Computed values

SrRu2P2 (001) in I4/mmm, terminated by half a plane of Sr, with P beneath by r²SCAN → work function 1.63 eV
Y10RhAl3 (0001) in P63/mmc, terminated by 3 Y, with Y3RhAl3 beneath by r²SCAN → work function 2.78 eV